Simulation summary

AlN (P63mc) with Te on 2.78% of the N sites (1.3×10²¹ cm⁻³) (periodic array of neutral dopants, at the undoped r2SCAN lattice, site symmetry m, no spin-orbit coupling) was studied in TASK on r²SCAN geometries (remark: not checked against measurements; the valence band edge is ill-defined), where its shift due to doping of the lowest-energy minority-spin level arising from the splitting of the valence band maximum (VBM) equals -0.253 eV, its minority-spin spectral weight carried by the lowest level arising from the splitting of the valence band maximum (VBM) equals 61 %, its shift due to doping of the second-lowest minority-spin level arising from the splitting of the valence band maximum (VBM) equals 0.522 eV and its minority-spin spectral weight of the second-lowest level of the split valence band edge equals 33 %. Within r2SCAN, 4H-SiC (P63mc) at a substitutional Mn doping level of 7.6×10²⁰/cm³ (1.56% of Si lattice sites) (periodic neutral impurity centers of 3m symmetry, pseudo-cubic site with a first shell of 4 C, pristine r2SCAN lattice vectors, non-SOC calculation) (remark: not checked against measurements; another form is close in energy, and other methods may prefer it) is found to have a doping-induced shift of the lowest level of the split valence band edge (majority spin) of -0.078 eV, a spectral weight w of the lowest-lying sublevel of the majority-spin valence-band edge of 88 %, an energy of the second-lowest majority-spin VBM-derived level relative to the undoped VBM of 1.308 eV and a spectral weight of the second-lowest-energy component of the split valence band maximum in the majority-spin channel of 8 %. Within TASK on r²SCAN geometries, 4H-SiC (P63mc) at a substitutional Be doping level of 7.6×10²⁰/cm³ (1.56% of Si lattice sites) (neutral impurity under periodic boundary conditions, hexagonal-layer site surrounded by 4 C, site-symmetry group 3m, cell held at the undoped r2SCAN lattice, without spin-orbit coupling) (remark: not checked against measurements; another form is close in energy, and other methods may prefer it; its carriers are neither clearly free nor bound; the valence band edge is ill-defined) is found to have a shift due to doping of the lowest-energy minority-spin level arising from the splitting of the valence band maximum (VBM) of -0.175 eV, a minority-spin spectral weight carried by the lowest level arising from the splitting of the valence band maximum (VBM) of 48 %, a shift due to doping of the second-lowest minority-spin level arising from the splitting of the valence band maximum (VBM) of 0.338 eV and a minority-spin spectral weight of the second-lowest level of the split valence band edge of 51 %. silicon (space group Fd-3m) with a substitutional cadmium concentration of 1.5×10²¹ atoms/cm³ (3.12 at.%) (regularly spaced neutral dopants, constrained to the pristine r2SCAN cell, no SO coupling) was studied in r2SCAN (remark: not checked against measurements; its carriers are neither clearly free nor bound; the valence band edge is ill-defined), where its energy shift upon doping of the lowest component of the split valence band maximum equals -0.644 eV, its spectral weight carried by the lowest component of the split valence band maximum equals 32 %, its Ev(doped) − Ev(undoped) for the second-lowest sublevel of the split edge equals 0.581 eV and its spectral weight w of the second-lowest-lying state split from the VB edge equals 64 %. diamond (Fd-3m) with Al on 3.12% of the C sites (5.5×10²¹ cm⁻³) (periodic array of neutral dopants, at the undoped r2SCAN lattice, no spin-orbit coupling) was studied in LAK on r²SCAN geometries (remark: not checked against measurements; its carriers are neither clearly free nor bound; the valence band edge is ill-defined), where its energy shift upon doping of the lowest component of the split valence band maximum equals -1.490 eV, its spectral weight carried by the lowest component of the split valence band maximum equals 27 %, its Ev(doped) − Ev(undoped) for the second-lowest sublevel of the split edge equals 0.886 eV and its spectral weight w of the second-lowest-lying state split from the VB edge equals 67 %. Within HSE06 on r²SCAN geometries, heavily Be-doped 4H-SiC (P6_3mc) with 2.78% substitution on the C sublattice (1.3×10²¹ cm⁻³) (periodic neutral impurity centers of 3m symmetry, pseudo-cubic site with a first shell of 4 Si, pristine r2SCAN lattice vectors, non-SOC calculation) (remark: not checked against measurements; another form is close in energy, and other methods may prefer it; the valence band edge is ill-defined) is found to have a doping-induced shift of the lowest level of the split valence band edge (majority spin) of -0.193 eV, a spectral weight w of the lowest-lying sublevel of the majority-spin valence-band edge of 74 %, an energy of the second-lowest majority-spin VBM-derived level relative to the undoped VBM of 1.100 eV and a spectral weight of the second-lowest-energy component of the split valence band maximum in the majority-spin channel of 23 %. Within TASK on r²SCAN+rVV10 geometries, P3̅m1 HfS₂ with As at 3.1×10²⁰ cm⁻³ on 1.04% of S sites (non-SOC calculation, bulk layered phase, ordered array of charge-neutral dopants, undoped lattice constants from r2SCAN+rVV10) (remark: not checked against measurements) is found to have a doping-induced shift of the lowest level of the split valence band edge (majority spin) of -0.175 eV, a spectral weight w of the lowest-lying sublevel of the majority-spin valence-band edge of 8 %, an energy of the second-lowest majority-spin VBM-derived level relative to the undoped VBM of -0.007 eV, a spectral weight of the second-lowest-energy component of the split valence band maximum in the majority-spin channel of 18 %, a doping-induced shift of the third-lowest split valence-band-edge level (majority spin) of 0.105 eV and a majority-spin spectral weight of the third-lowest level of the split top of the valence band of 63 %. Within TASK on r²SCAN+rVV10 geometries, 2H-WS₂:N (P63/mmc, [N] = 3.7×10²⁰ cm⁻³, 1% of S sites) (non-SOC calculation, bulk layered phase, ordered array of charge-neutral dopants, undoped lattice constants from r2SCAN+rVV10) (remark: not checked against measurements) is found to have an energy shift upon doping of the lowest component of the split valence band maximum of -0.553 eV, a spectral weight carried by the lowest component of the split valence band maximum of 12 %, an Ev(doped) − Ev(undoped) for the second-lowest sublevel of the split edge of 0.111 eV and a spectral weight w of the second-lowest-lying state split from the VB edge of 86 %. Within TASK on r²SCAN geometries, Y-substituted GaSb (F-43m, 3.12% Y occupancy on the Ga site, 5.5×10²⁰ cm⁻³) (periodic array of neutral dopants, undoped r2SCAN+rVV10 lattice, site symmetry 3m, no SOC) (remark: not checked against measurements; another form is close in energy, and other methods may prefer it) is found to have an energy shift upon doping of the lowest component of the split valence band maximum of 0.051 eV, a spectral weight carried by the lowest component of the split valence band maximum of 86 %, an Ev(doped) − Ev(undoped) for the second-lowest sublevel of the split edge of 0.114 eV and a spectral weight w of the second-lowest-lying state split from the VB edge of 8 %. Within TASK on r²SCAN geometries, AlN (P63mc) with C on 2.78% of the Al sites (1.3×10²¹ cm⁻³) (periodic array of neutral dopants, at the undoped r2SCAN lattice, site symmetry m, no spin-orbit coupling) (remark: not checked against measurements) is found to have a shift due to doping of the lowest-energy minority-spin level arising from the splitting of the valence band maximum (VBM) of -0.388 eV, a minority-spin spectral weight carried by the lowest level arising from the splitting of the valence band maximum (VBM) of 13 %, a shift due to doping of the second-lowest minority-spin level arising from the splitting of the valence band maximum (VBM) of 0.061 eV and a minority-spin spectral weight of the second-lowest level of the split valence band edge of 79 %. Within HSE06 on r²SCAN geometries, Te-doped diamond (Fd-3m) with [Te] = 2.8×10²¹ cm⁻³ (1.56 at.% on C sites) (non-SOC calculation, ordered array of charge-neutral dopants, undoped r2SCAN cell parameters, dopant point group 3m) (remark: not checked against measurements; another form is close in energy, and other methods may prefer it) is found to have an energy shift upon doping of the lowest component of the split valence band maximum of 0.083 eV, a spectral weight carried by the lowest component of the split valence band maximum of 59 %, an Ev(doped) − Ev(undoped) for the second-lowest sublevel of the split edge of 0.144 eV and a spectral weight w of the second-lowest-lying state split from the VB edge of 30 %.